Simulation summary

With r2SCANh, we obtain for Sn₃Mg₂O₈ (P6₃mc, no. 186) a formation energy of -2.14 eV per atom.
With r2SCAN+rVV10, we obtain for the (331) face of Ga₄Sb₃As (P4̄3m, no. 215) (remark: may be polar) a surface energy of 0.84 J m⁻².
Calculations on TiSc₄N₅ (I4/m, no. 87) with DFT (PBEsol) yield a crystal density of 4.63 g/cm3, an energy above the convex hull of competing phases of 7 meV atom⁻¹ and a D(E_F) of 0.17 per eV per atom.
Calculations on Rb₂GeP₂ (Ibam, no. 72) with r2SCAN+rVV10 yield a crystal density of 3.34 g/cm3, an energy above the convex hull of competing phases of -35 meV atom⁻¹ and a cohesive energy per atom of 3.06 eV per atom.
Calculations on Sc3GeN2 (P-3m1) with DFT (r2SCAN) yield a volume per atom of 14.0 A^3/atom.
Calculations on Ti₃SiO (Cmcm, no. 63) with anisotropic Eliashberg theory in r2SCAN yield a superconducting transition temperature from anisotropic Eliashberg theory in r2SCAN, including any correction for spin-orbit coupling of 0.0 K.
With Boltzmann equation in r2SCAN+U, we obtain for FeCuPr₂O₆ (P2₁/c, no. 14) (remark: without scattering by spins) a lattice thermal conductivity anisotropy κ_max/κ_min at 300 K (r2SCAN+U, BTE) of 1.32, a lattice thermal conductivity along the least conductive direction at 300 K (BTE, r2SCAN+U) of 4.40 W/mK, a κ_l,avg (300 K, phonon BTE, r2SCAN+U) of 5.17 W/mK and an average lattice thermal conductivity at 300 K for a grain size of 20 nm (r2SCAN+U) of 2.38 W/mK.
Calculations on CaSiO3 (P21/c) with hybrid DFT (HSE06) yield a calculated min. direct gap of 6.75 eV.
Calculations on Hf₂NS (P6₃/mmc, no. 194) with Meep, on r2SCAN yield a WGP extinction ratio at λ = 365 nm of 23.9 dB and a transmittance of the wire-grid polarizer at 365 nm of 66 %.
With r2SCAN+rVV10, we obtain for Ga₂InN₃ (Cmc2₁, no. 36) a shear modulus μ of 90 GPa and an E of 231 GPa.
Calculations on Ga₃K (I4̄m2, no. 119) with DFT (r2SCAN) yield an ion-clamped dielectric constant (r²SCAN) of 25.72.
With DFT (r2SCAN), we obtain for Zr₄KSe₈ (R3̄m, no. 166) a r2SCAN resistivity of a square wire of width 8 nm at 300 K, including any spin-orbit correction of 104.2 μΩ cm, an electron Drude lifetime τ_D at T = 300 K from r2SCAN, with spin–orbit correction if any of 9.7 fs, a phonon-limited electrical resistivity at 77 K from the Ziman formula of 21.71 μΩ cm, a plasma frequency ω_p (r²SCAN, with any spin-orbit correction) of 2.04 eV, a r2SCAN phonon-limited temperature coefficient of resistivity α at 300 K with any correction for spin-orbit coupling of 0.354 % per K and a resistivity anisotropy ρ_max/ρ_min (r2SCAN, with any spin-orbit correction) of 64.63.
With DFT (r2SCAN), we obtain for rhombohedral aluminium fluoride a formation energy of -3.87 eV per atom. Experiment gives it a formation enthalpy of -1504 kJ/mol (298 K).
With Meep, on r2SCAN with the gap of HSE06, we obtain for RaF2 (Fm-3m) a wire-grid extinction ratio (ER) at λ = 193 nm of 0.1 dB and a TM transmittance of the wire-grid polarizer at 193 nm of 97 %.
Calculations on NiK₂O₂ (I4/mmm, no. 139) (temperature: 300, mass of: O, mass: 64.0) with Boltzmann equation in r2SCAN+U, with O's mass set to 64 (remark: without scattering by spins) yield an orientation-averaged phonon thermal conductivity at 300 K from the Boltzmann transport equation using r²SCAN+U and a modified mass for one element of 2.52 W/mK, a maximum directional κ_lat at T = 300 K from the phonon BTE with r²SCAN+U force constants and an artificial mass for one element of 2.64 W/mK, a lattice thermal conductivity along the least conductive direction at 300 K (BTE, r2SCAN+U, atomic mass of one element modified) of 2.46 W/mK, a κ_L,max/κ_L,min at 300 K with the mass of one element modified (r²SCAN+U, BTE) of 1.07, an average isotopically pure lattice thermal conductivity at 300 K (BTE, r2SCAN+U, atomic mass of one element modified) of 2.53 W/mK and a lattice thermal conductivity along the a axis at 300 K from the Boltzmann transport equation using r²SCAN+U, with the mass of one element altered of 2.46 W/mK.
With DFT (r2SCAN), we obtain for laihunite (Fe₃Si₂O₈) a volume per atom of 10.9 A^3/atom.